First-principles data

yttrium iridium silicide Y4IrSi7 (P-6m2), intermediate defect pair
functional: HSE03
remark: doubtful: it includes the strain energy of another functional's geometry
binding energy E_b of the defect pair (negative for attraction): 0.942 eV